First-principles data

formula, space group, method, result
Ca7Al13, P-3m1, DFT (r2SCAN), interband ε2 at 0.5 eV 80; interband ε2 at 0.75 eV 50; interband ε2 at 1 eV 41; interband ε2 at 1.25 eV 30; interband ε2 at 1.5 eV 22; interband ε2 at 2 eV 19
Ta6CrGa2, P-62m, DFT (r2SCAN), interband ε2 at 0.5 eV 64; interband ε2 at 0.75 eV 34; interband ε2 at 1 eV 33; interband ε2 at 1.25 eV 28; interband ε2 at 1.5 eV 27; interband ε2 at 2 eV 24
Y2ScAu, Imm2, DFT (r2SCAN), interband ε2 at 3 eV 8.0; interband ε2 at 5 eV 5.0
Ba2Sc2Sb2As, I4/mmm, r2SCAN+rVV10, interband ε2 at 0.5 eV 19; interband ε2 at 0.75 eV 7.9; interband ε2 at 1 eV 5.0; interband ε2 at 1.25 eV 6.9; interband ε2 at 1.5 eV 6.6; interband ε2 at 2 eV 10